Simulation summary

At the r²SCAN+rVV10 level, hexagonal Pb₂HgHf₆ in P6̄2m shows a calculated VBM–CBM gap of 0.00 eV.

According to HISS, the (010) facet of monoclinic InPt₂Ca₂ in C2/c (5.6 Å thick) has a calculated VBM–CBM gap of 0.00 eV.

According to HSE12s, the (001) facet of monoclinic FeAs₄ in C2/m (9.3 Å thick) has a calculated VBM–CBM gap of 0.00 eV.

According to HSE12s, the (100) facet of monoclinic Cr₂Zr₃N₅ in C2/m (17.5 Å thick) has a calculated VBM–CBM gap of 0.00 eV.